First-principles data

Ti2AlC MAX phase (P63/mmc) | r²SCAN | line resistivity at 8 nm linewidth and 300 K (square cross-section, r2SCAN with any spin-orbit coupling correction) 16.9 μΩ-cm | electron transport relaxation time τ$_{tr}$ at room temperature (Drude model, r2SCAN, incl. any SOC correction) 27.8 fs | phonon contribution to the resistivity at 77 K from Ziman's formula with the r2SCAN functional and any spin-orbit coupling (SOC) correction 0.66 μΩ-cm | ω$_{p}$ (r2SCAN + SOC correction, if any) 3.95 eV | (1/ρ)(dρ/dT) of the phonon-limited resistivity at room temperature in r2SCAN with any SOC correction 0.449 % per K | resistivity anisotropy ρ$_{max}$/ρ$_{min}$ (r2SCAN, with any spin-orbit correction) 3.92
calcium nitride CaN$_{4}$ (#139) | G₀W₀@r2SCAN | band narrowing at E$_{F}$ from r2SCAN to G0W0 9 % | G0W0 occupied bandwidth (r2SCAN starting point) 1.39 eV | Fermi-level renormalisation factor Z from single-shot GW on r²SCAN 0.56
cesium barium chromium nitride CsBaCrN$_{3}$ (#64), (001) surface plane, no spin | r²SCAN | surface energy σ 0.30 J m-2
CuF$_{2}$O$_{2}$Sr$_{2}$ (#139) | r2SCAN+U | magnetic moment 0.00 Bohr magnetons per atom
hafnium niobium nitride Hf$_{6}$NbN$_{7}$ (#160) | r²SCAN | magnetic moment 0.00 Bohr magnetons per atom
hafnium nitride HfN (#194), (10$\bar{1}$2) surface plane | r²SCAN | surface energy σ 2.07 J m-2
Li-Ni-Al compound LiNi$_{2}$Al$_{4}$ (#166) | GGA-PBEsol | ΔH$_{f}$ -0.48 eV per atom
F$_{2}$O$_{23}$Si$_{10}$Zn$_{4}$ (#18) | r²SCAN | atomic volume 14.1 Å^3/atom